## iron trigallide (FeGa<sub>3</sub>) (P4<sub>2</sub>/mnm, #136), S substituting for Ga (SGa) (3-fold site), site fraction 1/24
PET-OMat-S (machine-learned potential) results
substitutional energy: 0.60 eV

## SrLaAuIn intermetallic (F-43m, #216), Ca substituting for La (CaLa), site fraction 1/8
r2SCAN results
substitutional energy: 0.33 eV

## silver tetracyanoborate (AgBC<sub>4</sub>N<sub>4</sub>) (P-43m, #215), Cr substituting for B (CrB), site fraction 1/4
r2SCAN results
substitutional energy: 3.27 eV

## W2MoAl8 (C2/m), In substituting for Al (next to 7 Al and 5 W), 1 in 24
PBEsol results
substitutional energy: 1.20 eV

## tetragonal Ru<sub>2</sub>Ge<sub>3</sub>, Mg substituting for Ru (MgRu) (site 1 of 3), site fraction 1/16
r2SCAN results
substitutional energy: 2.77 eV

## ZnN4H8Cl2 (C2/m), S substituting for Cl, 1 in 6
r2SCAN results
remark: doubtful: the cell isn't fully relaxed
substitutional energy: 3.09 eV

## LaPtPdGa<sub>2</sub> intermetallic (Cmme, #67), Ag substituting for Pt (AgPt), site fraction 1/6
PBEsol results
substitutional energy: 1.65 eV

## ordered NbNiGe<sub>0.5</sub>Si<sub>0.5</sub> (P4mm, #99), Ti substituting for Nb (TiNb) (next to 4 Ge, 4 Nb, 4 Ni and 1 Si), site fraction 1/8
MACE-MPA-0 (machine-learned potential) results
substitutional energy: -0.27 eV